Simulation summary

According to rVV10, rhombohedral PbLu<sub>2</sub>Cl<sub>2</sub> [R-3m] (remark: without LO-TO splitting) has a highest Γ-point phonon frequency of 201 cm^-1.